First-principles data

[PBEsol on r2SCAN geometries] amorphous Ti35Al15N50 with one Ti atom replaced by Si, averaged over sites (remark: not checked against measurements; a learned potential made the glass; some hops don't start from their lowest state; sites were chosen for an easy hop of the host's atom): binding energy with an adjacent titanium vacancy, positive when binding is favorable = 0.51 eV, vacancy exchange barrier with a neighboring Ti vacancy = 1.08 eV, activation energy offset from titanium self-diffusion by vacancy hopping (migration energy difference minus vacancy binding energy) = -0.06 eV
[r²SCAN] amorphous TiN with one Ti atom replaced by Zr, averaged over sites (remark: not checked against measurements; a learned potential made the glass; sites were chosen for an easy hop of the host's atom): binding energy with an adjacent titanium vacancy, positive when binding is favorable = 0.13 eV, vacancy exchange barrier with a neighboring Ti vacancy = 1.51 eV, activation energy offset from titanium self-diffusion by vacancy hopping (migration energy difference minus vacancy binding energy) = 0.01 eV
[RPBE on r2SCAN geometries] amorphous Ti42C17N41 with one Ti atom replaced by Al, averaged over sites (remark: not checked against measurements; a learned potential made the glass; sites were chosen for an easy hop of the host's atom): binding energy with an adjacent titanium vacancy, positive when binding is favorable = 0.06 eV, vacancy exchange barrier with a neighboring Ti vacancy = 0.81 eV, activation energy offset from titanium self-diffusion by vacancy hopping (migration energy difference minus vacancy binding energy) = -0.75 eV
[RPBE on r2SCAN geometries] amorphous Ti38B25N37 with one Ti atom replaced by Ag, averaged over sites (remark: not checked against measurements; a learned potential made the glass; only 2 sites gave a value; sites were chosen for an easy hop of the host's atom): binding energy with an adjacent titanium vacancy, positive when binding is favorable = 0.38 eV
[RPBE on r2SCAN geometries] Y on Ti's site in amorphous Ti42C17N41, mean over sites (remark: not checked against measurements; a learned potential made the glass; some hops differ from the host atom's; sites were chosen for an easy hop of the host's atom): binding energy with an adjacent titanium vacancy, positive when binding is favorable = 0.87 eV
[RPBE on r2SCAN geometries] amorphous TiSi with one Ti atom replaced by Cu, averaged over sites (remark: not checked against measurements; a learned potential made the glass; some hops differ from the host atom's; sites were chosen for an easy hop of the host's atom): binding energy with an adjacent titanium vacancy, positive when binding is favorable = -0.08 eV
[r²SCAN] amorphous Ti42C17N41 with one Ti atom replaced by Na, averaged over sites (remark: not checked against measurements; a learned potential made the glass; only 2 sites gave a value; sites were chosen for an easy hop of the host's atom): binding energy with an adjacent titanium vacancy, positive when binding is favorable = 0.51 eV
[RPBE on r2SCAN geometries] amorphous Ti42C17N41 with one Ti atom replaced by Zn, averaged over sites (remark: not checked against measurements; a learned potential made the glass; some hops differ from the host atom's; sites were chosen for an easy hop of the host's atom): binding energy with an adjacent titanium vacancy, positive when binding is favorable = 0.34 eV